Simulation summary

Task: estimate the r²SCAN result for F diffusion along the Σ17 (530)[001] symmetric tilt grain boundary in bcc W (remark: this method missed its lab check).
Answer: Q ∥ [001] (incl. any defect formation) 0.60 eV, Q ∥ [3-50] (incl. any defect formation) 1.66 eV, activation energy in the easiest direction minus the bulk value -0.36 eV and ΔQ + E_seg for the direction of lowest activation energy, with ΔQ = Q_gb − Q_bulk -3.45 eV

Task: estimate the r²SCAN result for antimony diffusion along the (10-11)[1-210] symmetric tilt grain boundary in hexagonal close-packed ruthenium (remark: this method missed its lab check).
Answer: Q ∥ [1-210] (incl. any defect formation) 3.50 eV, Q ∥ [10-1-2] (incl. any defect formation) 4.17 eV, activation energy in the easiest direction minus the bulk value -1.24 eV and ΔQ + E_seg for the direction of lowest activation energy, with ΔQ = Q_gb − Q_bulk -1.55 eV

Q: What does RPBE give for Mn diffusion along the bcc Mo Σ3[1-10](112) STGB (remark: the same calculation in r2SCAN missed its lab check)?
A: The Q ∥ [1-10] (incl. any defect formation) is 3.63 eV, the Q ∥ [11-1] (incl. any defect formation) is 3.62 eV, the activation energy in the easiest direction minus the bulk value is -0.20 eV and the ΔQ + E_seg for the direction of lowest activation energy, with ΔQ = Q_gb − Q_bulk is -0.31 eV.

Q: What does r²SCAN give for Au transport along the Σ11 (113)/[1-10] symmetric tilt grain boundary in face-centred cubic Cu (remark: this method missed its lab check)?
A: The Q ∥ [1-10] (incl. any defect formation) is 1.33 eV, the Q ∥ [33-2] (incl. any defect formation) is 1.82 eV, the activation energy in the easiest direction minus the bulk value is -0.46 eV and the ΔQ + E_seg for the direction of lowest activation energy, with ΔQ = Q_gb − Q_bulk is -0.72 eV.

Q: What does RPBE give for La diffusion in bulk Rh (remark: the same calculation in r2SCAN missed its lab check)?
A: The activation energy for diffusion (including any defect formation energy) is 2.53 eV.

Task: estimate the RPBE result for in-plane Si diffusion at the Rh(111)/TiN(111) coincidence interface (N-terminated TiN) (matched at 16:13 surface cells, rotated by 13.9°, TiN strained by -0.4% and -0.4%) (remark: the same calculation in r2SCAN missed its lab check; an idealized interface).
Answer: Q ∥ [-101] (incl. any defect formation) 1.43 eV, Q ∥ [1-21] (incl. any defect formation) 1.43 eV, activation energy in the easiest direction minus the bulk value -1.19 eV and ΔQ + E_seg for the direction of lowest activation energy, with ΔQ = Q_gb − Q_bulk -1.40 eV

Task: estimate the r²SCAN result for C diffusion along the coincidence interface of Ru(0001) with Si-terminated 3C-SiC(111) (matched at 4:3 surface cells, rotated by 30°, SiC strained by 1.4% and 1.4%) (remark: this method missed its lab check; an idealized interface).
Answer: Q ∥ [2-1-10] (incl. any defect formation) 1.28 eV, Q ∥ [01-10] (incl. any defect formation) 1.28 eV, activation energy in the easiest direction minus the bulk value -0.18 eV and ΔQ + E_seg for the direction of lowest activation energy, with ΔQ = Q_gb − Q_bulk -0.82 eV

Q: What does r²SCAN give for Ti diffusion along the coincidence interface of Cu(111) with β-Si3N4(0001) (matched at 9:1 surface cells, rotated by 0°, Si3N4 strained by -0.3% and -0.3%) (remark: this method missed its lab check; an idealized interface)?
A: The Q ∥ [-101] (incl. any defect formation) is 1.46 eV and the Q ∥ [1-21] (incl. any defect formation) is 1.46 eV.

Q: What does GGA-PBEsol give for Co diffusion along the coincidence interface of Rh(111) with β-Si₃N₄(0001) (matched at 25:3 surface cells, rotated by 30°, Si3N4 strained by 2% and 2%) (remark: the same calculation in r2SCAN missed its lab check; an idealized interface)?
A: The Q ∥ [-101] (incl. any defect formation) is 2.67 eV, the Q ∥ [1-21] (incl. any defect formation) is 2.67 eV, the activation energy in the easiest direction minus the bulk value is -1.12 eV and the ΔQ + E_seg for the direction of lowest activation energy, with ΔQ = Q_gb − Q_bulk is -1.39 eV.

Q: What does rev-vdW-DF2 give for N diffusion along the coincidence interface of Ir(111) with two sheets of graphene (matched at 13:16 surface cells, rotated by 13.9°, graphene strained by -0.5% and -0.5%) (remark: the same calculation in r2SCAN missed its lab check; an idealized interface)?
A: The Q ∥ [-101] (incl. any defect formation) is 0.90 eV, the Q ∥ [1-21] (incl. any defect formation) is 0.90 eV, the activation energy in the easiest direction minus the bulk value is -1.16 eV and the ΔQ + E_seg for the direction of lowest activation energy, with ΔQ = Q_gb − Q_bulk is -4.04 eV.

Q: What does RPBE give for O interfacial diffusion along the coincidence boundary between Rh(111) and 3C-SiC(111) terminated by Si (matched at 4:3 surface cells, rotated by 30°, SiC strained by 0.7% and 0.7%) (remark: the same calculation in r2SCAN missed its lab check; an idealized interface)?
A: The Q ∥ [-101] (incl. any defect formation) is 1.71 eV, the Q ∥ [1-21] (incl. any defect formation) is 1.71 eV, the activation energy in the easiest direction minus the bulk value is 0.38 eV and the ΔQ + E_seg for the direction of lowest activation energy, with ΔQ = Q_gb − Q_bulk is -1.48 eV.

Task: estimate the RPBE result for Ge lattice diffusion in face-centred cubic Ir (remark: the same calculation in r2SCAN missed its lab check).
Answer: activation energy for diffusion (including any defect formation energy) 3.30 eV

Task: estimate the r²SCAN result for Ti diffusion along the Σ19 (331)[1-10] symmetric tilt grain boundary in fcc Al (remark: this method missed its lab check).
Answer: Q ∥ [1-10] (incl. any defect formation) 1.39 eV, Q ∥ [11-6] (incl. any defect formation) 1.77 eV, activation energy in the easiest direction minus the bulk value -0.93 eV and ΔQ + E_seg for the direction of lowest activation energy, with ΔQ = Q_gb − Q_bulk -1.01 eV

Task: estimate the RPBE result for Ag diffusion along the coincidence interface of Ir(111) with O-terminated α-quartz SiO2(0001) (matched at 13:4 surface cells, rotated by 13.9°, SiO2 strained by -0.4% and -0.4%) (remark: the same calculation in r2SCAN missed its lab check; an idealized interface).
Answer: Q ∥ [-101] (incl. any defect formation) 2.19 eV, Q ∥ [1-21] (incl. any defect formation) 2.19 eV, activation energy in the easiest direction minus the bulk value -1.59 eV and ΔQ + E_seg for the direction of lowest activation energy, with ΔQ = Q_gb − Q_bulk -3.32 eV

Q: What does GGA-PBEsol give for B diffusion along the coincidence interface of Ru(0001) with β-Si3N4(0001) (matched at 25:3 surface cells, rotated by 30°, Si3N4 strained by 2.6% and 2.6%) (remark: the same calculation in r2SCAN missed its lab check; an idealized interface)?
A: The Q ∥ [2-1-10] (incl. any defect formation) is 1.95 eV, the Q ∥ [01-10] (incl. any defect formation) is 1.95 eV, the activation energy in the easiest direction minus the bulk value is 0.14 eV and the ΔQ + E_seg for the direction of lowest activation energy, with ΔQ = Q_gb − Q_bulk is -1.64 eV.

Q: What does GGA-PBEsol give for interfacial diffusion of S at the Cu(111)/TaN(0001) coincidence interface with Ta-terminated WC-type TaN (matched at 4:3 surface cells, rotated by 30°, TaN strained by -0.6% and -0.6%) (remark: the same calculation in r2SCAN missed its lab check; an idealized interface; may depend on the cell's width)?
A: The Q ∥ [-101] (incl. any defect formation) is 0.77 eV, the Q ∥ [1-21] (incl. any defect formation) is 0.77 eV, the activation energy in the easiest direction minus the bulk value is -0.84 eV and the ΔQ + E_seg for the direction of lowest activation energy, with ΔQ = Q_gb − Q_bulk is -1.74 eV.

Q: What does r²SCAN give for Th diffusion along the coincidence interface of Ir(111) with bcc Ta(110) (matched at 6:5 surface cells, rotated by 19.5°, Ta strained by 0.8% and -1.3%) (remark: this method missed its lab check; an idealized interface; may depend on the cell's width)?
A: The Q ∥ [-101] (incl. any defect formation) is 2.38 eV, the Q ∥ [1-21] (incl. any defect formation) is 2.38 eV, the activation energy in the easiest direction minus the bulk value is -0.62 eV and the ΔQ + E_seg for the direction of lowest activation energy, with ΔQ = Q_gb − Q_bulk is -1.39 eV.

Q: What does r²SCAN give for Pd diffusion along the coincidence interface of Ir(111) with Ti-terminated TiN(111) (matched at 16:13 surface cells, rotated by 13.9°, TiN strained by 0.8% and 0.8%) (remark: this method missed its lab check; an idealized interface; metastable, as the host can rebuild around the defect)?
A: The Q ∥ [-101] (incl. any defect formation) is 3.71 eV, the Q ∥ [1-21] (incl. any defect formation) is 3.71 eV, the activation energy in the easiest direction minus the bulk value is -0.46 eV and the ΔQ + E_seg for the direction of lowest activation energy, with ΔQ = Q_gb − Q_bulk is -0.71 eV.

Q: What does RPBE give for in-plane Pd diffusion at the Cu(111)/TiN(111) coincidence interface (Ti-terminated TiN) (matched at 4:3 surface cells, rotated by 30°, TiN strained by -2.4% and -2.4%) (remark: the same calculation in r2SCAN missed its lab check; an idealized interface)?
A: The Q ∥ [-101] (incl. any defect formation) is 1.41 eV and the Q ∥ [1-21] (incl. any defect formation) is 1.41 eV.

Task: estimate the r²SCAN result for Ru diffusion along the coincidence interface between Mo (110) and the Ti-terminated (111) face of TiN (matched at 14:13 surface cells, rotated by 0.8°, TiN strained by 0.2% and -2.7%) (remark: this method missed its lab check; an idealized interface).
Answer: Q ∥ [-111] (incl. any defect formation) 4.01 eV and Q ∥ [1-12] (incl. any defect formation) 4.01 eV